DFT results

Compound  Case  Theory  Remark  net Bader charge of the gallium atom in the ground state [e]  Bader charge of Ga with the core hole (hole charge included) [e]
fluorinated β-Ga2O3(010), with 2.9 terminal F and 8.7 bridging F per nm²  surface Ga atom (bonded to 2 O and 2 F, and to Cl of the adsorbate; 1.2 Å below the adsorbate-free surface's top heavy atom) beside reacted HfCl4 (split into Cl3Hf (on F and Ga) and Cl (on Ga)), coverage 0.73 per nm²  r²SCAN on r²SCAN+rVV10 geometries  the surface is metastable, as it has a lower form; other products may be lower  1.94  2.30